Calculated properties

We ran TASK on oxygen vacancy (V_O) in the vicinity of the Al2SiO5/GaN(0001) interface (4.0 Angstrom into the amorphous Al2SiO5 layer from interface 1, the Ga-face (0001) GaN/Al2SiO5 interface, site bonded to 2 Al, 1 Si) (remark: one site in one model; a metastable level in HSE06; a nearby site is lower; a lower state of another sort isn't counted; includes a wider rearrangement of the stack; the same calculation in HSE06 missed its lab check) and found that its transition level above valence band of GaN (+1/0) is 1.91 eV.
When nitrogen vacancy (V_N) in the vicinity of the Si3N4/GaN(1-100) interface (d = 1.6 Å from interface 2 into GaN, NN: 4 Ga) is calculated with HSE06 (remark: one site in one model; a metastable level; this method missed its lab check), the transition level above valence band of GaN (+2/+1) is 0.71 eV, the transition level below conduction band of GaN (+2/+1) is 2.50 eV, the transition level above valence band of amorphous Si3N4 (+2/+1) is -0.30 eV and the transition level below conduction band of amorphous Si3N4 (+2/+1) is 4.74 eV.
When Si on Ga's site with added H near the interface of SiO2 on the polar faces of GaN (3.3 Å into the GaN from its (0001) gallium-face interface with SiO2 (interface 1)) is calculated with TASK (remark: one site in one model; its depth differs with its charge; the same calculation in HSE06 missed its lab check), the transition level above valence band of GaN (+2/+1) is 1.84 eV and the transition level above valence band of GaN (+1/0) is 2.36 eV.
When an N vacancy with added O near the HfO2/GaN(0001) interface (1.5 Å into the GaN from its (0001) gallium-face interface with HfO2 (interface 1)) is calculated with HSE06 (remark: one site in one model; its depth differs with its charge; this method missed its lab check), the transition level above valence band of GaN (+1/-1) is 3.09 eV.
We ran r²SCAN on fluorine on the nitrogen site near the Al2O3/GaN(0001) interface (4.7 Å into the GaN from its (0001) gallium-face interface with Al2O3 (interface 1)) (remark: one site in one model; a metastable level in HSE06; the same calculation in HSE06 missed its lab check) and found that its transition level above valence band of GaN (+2/+1) is 2.16 eV and its transition level above valence band of GaN (+1/0) is 1.84 eV.